Simulation summary

Within r2SCAN meta-GGA, Si2GeO6 (C222) (-1% biaxial strain in the (001) plane) is found to have a lattice constant a of 5.068 Å, a lattice constant b of 8.934 Å, a lattice constant c of 5.727 Å, a density of 2.879 g/cm³, a mean distance to the nearest neighbour of 1.620 Å and a shortest distance from Ge to its first shell of neighbours of 1.725 Å.